Simulation summary

Crystal	Case	Theory	Remark	Result
diamond (C)	substitutional Li (Li_C), charge state 0, 3 unpaired spins	r²SCAN	-	distance between Li and its nearest C neighbour 1.73 Å; lithium–carbon separation for the 2nd through 4th closest neighboring carbon atoms 1.78 Å
4H-SiC	Li substituting for C (Li_C), 4H structure, lithium shifted off the quasicubic carbon site to an interstitial-like position next to the vacancy, charge state +3	PBEsol	from a small supercell, whose images affect the defect strongly	distance r(Li–C) to the nearest C (counting atoms neighbouring Li or its initial position) 1.93 Å; radial force constant for the shortest Li–C contact (counting C atoms neighbouring Li or its unrelaxed site) 4.8 eV/Å²; d(Li–C) for the 2nd–3rd closest C neighboring Li or its starting site 1.95 Å; Li–C bond-stretching force constant k (2nd–3rd closest C among the neighbours of Li and of its original site) 4.2 eV/Å²; length of each of the 2 shortest Li–Si contacts, counting neighbors of Li and of its unrelaxed position 2.30 Å; spring constant for stretching between lithium and each of the 2 closest silicon atoms adjacent to it or to its initial position 4.7 eV/Å²